Simulation summary

We ran PET-MAD (on structures that it relaxed, not DFT) on cubic NaLi$_2$Au(111) in Fm$\bar{3}$m and found that its E$_a$(NH$_3$(g) dissociative adsorption, MLIP//MLIP) is 0.68 eV and its energy barrier for NH$_3$(ads) dissociation from a machine learning force field (MLFF), with structures optimised by the same model is 1.26 eV.
We ran PET-MAD (on structures that it relaxed, not DFT) on tetragonal LaZrGe(001) in I4/mmm and found that its E$_a$(NH$_3$(g) dissociative adsorption, MLIP//MLIP) is 0.07 eV and its energy barrier for NH$_3$(ads) dissociation from a machine learning force field (MLFF), with structures optimised by the same model is 0.71 eV.
When orthorhombic CaZn$_2$(011) in Imma is calculated with PET-MAD (on structures that it relaxed, not DFT), the E$_a$(NH$_3$(g) dissociative adsorption, MLIP//MLIP) is 0.31 eV and the energy barrier for NH$_3$(ads) dissociation from a machine learning force field (MLFF), with structures optimised by the same model is 1.12 eV.